1. Ba2RhZn (R3m): r2SCAN+rVV10 barium 5p occupation number per atom 6.0, DOS-weighted average of E − EF over occupied Ba 5p states -14.15 eV, rhodium 4d occupation number per atom 9.0, DOS-weighted average of E − EF over occupied Rh 4d states -1.93 eV, zinc 3d occupation number per atom 10, DOS-weighted average of E − EF over occupied Zn 3d states -7.27 eV
2. hexagonal LaSeF (P63/mmc, No. 194): r2SCAN+rVV10 fluorine 2p occupation number per atom 5.5, DOS-weighted average of E − E_VBM over occupied F 2p states -4.33 eV
3. triclinic C12H14O2 (P-1, No. 2): r2SCAN+rVV10 carbon 2p occupation number per atom 2.8, DOS-weighted average of E − E_VBM over occupied C 2p states -5.00 eV, hydrogen 1s occupation number per atom 0.7, DOS-weighted average of E − E_VBM over occupied H 1s states -5.50 eV, oxygen 2p occupation number per atom 4.5, DOS-weighted average of E − E_VBM over occupied O 2p states -3.95 eV
4. orthorhombic Sr2MgPd2 (Fdd2, No. 43): r2SCAN palladium 4d occupation number per atom 9.7, DOS-weighted average of E − EF over occupied Pd 4d states -2.86 eV
5. cubic KLi4Ag3Cl12 (Im-3, No. 204): r2SCAN potassium 3p occupation number per atom 6.0, DOS-weighted average of E − EF over occupied K 3p states -12.14 eV, silver 4d occupation number per atom 9.4, DOS-weighted average of E − EF over occupied Ag 4d states -3.80 eV, chlorine 3p occupation number per atom 5.5, DOS-weighted average of E − EF over occupied Cl 3p states -2.31 eV
6. tetragonal La2ZnTi3O10 (I-4m2, No. 119): r2SCAN titanium 3d occupation number per atom 2.0, DOS-weighted average of E − E_VBM over occupied Ti 3d states -3.14 eV, oxygen 2p occupation number per atom 4.9, DOS-weighted average of E − E_VBM over occupied O 2p states -2.16 eV
7. monoclinic ZrAtBr3 (Cc, No. 9): r2SCAN+rVV10 zirconium 4d occupation number per atom 2.6, astatine 6p occupation number per atom 5.1, DOS-weighted average of E − E_VBM over occupied At 6p states -1.02 eV, bromine 4p occupation number per atom 5.3, DOS-weighted average of E − E_VBM over occupied Br 4p states -2.63 eV
8. hexagonal Ti4AuC2P (P-6m2, No. 187): r2SCAN phosphorus 3p occupation number per atom 3.8, DOS-weighted average of E − EF over occupied P 3p states -3.44 eV
9. Li17Ag3Sn6 (P31m): r2SCAN silver 4d occupation number per atom 9.8, DOS-weighted average of E − EF over occupied Ag 4d states -4.89 eV, tin 5s occupation number per atom 1.6, DOS-weighted average of E − EF over occupied Sn 5s states -7.02 eV, tin 5p occupation number per atom 3.9, DOS-weighted average of E − EF over occupied Sn 5p states -1.49 eV
10. C8H4O6U (C2/c): r2SCAN+rVV10 carbon 2p occupation number per atom 2.6, DOS-weighted average of E − E_VBM over occupied C 2p states -4.45 eV, oxygen 2p occupation number per atom 4.5, DOS-weighted average of E − E_VBM over occupied O 2p states -3.11 eV
11. monoclinic Fe2VSe4 (Cm, No. 8): r2SCAN+rVV10 iron 3d occupation number per atom 6.5, DOS-weighted average of E − EF over occupied Fe 3d states -3.45 eV, vanadium 3d occupation number per atom 3.9, DOS-weighted average of E − EF over occupied V 3d states -2.18 eV, selenium 4p occupation number per atom 4.5, DOS-weighted average of E − EF over occupied Se 4p states -3.52 eV
12. Sc5HfN4 (C2/m): r2SCAN scandium 3d occupation number per atom 1.7, DOS-weighted average of E − EF over occupied Sc 3d states -2.59 eV, hafnium 5d occupation number per atom 2.3, DOS-weighted average of E − EF over occupied Hf 5d states -4.13 eV, nitrogen 2p occupation number per atom 4.2, DOS-weighted average of E − EF over occupied N 2p states -4.59 eV
13. KScNpCl6 (C2/c): r2SCAN+U neptunium 5f occupation number per atom 4.3, DOS-weighted average of E − E_VBM over occupied Np 5f states -2.07 eV, chlorine 3p occupation number per atom 5.5, DOS-weighted average of E − E_VBM over occupied Cl 3p states -5.47 eV
14. monoclinic Ca2As3 (P2/c, No. 13): r2SCAN arsenic 4s occupation number per atom 1.8, DOS-weighted average of E − E_VBM over occupied As 4s states -10.46 eV, arsenic 4p occupation number per atom 4.0, DOS-weighted average of E − E_VBM over occupied As 4p states -2.53 eV
15. rock-salt RbH (Fm-3m, No. 225): r2SCAN+rVV10 rubidium 4p occupation number per atom 6.0, DOS-weighted average of E − E_VBM over occupied Rb 4p states -10.51 eV, hydrogen 1s occupation number per atom 1.6, DOS-weighted average of E − E_VBM over occupied H 1s states -0.50 eV
16. orthorhombic Cu3Cr4Te8 (Imm2, No. 44): r2SCAN tellurium 5p occupation number per atom 4.5, DOS-weighted average of E − EF over occupied Te 5p states -3.03 eV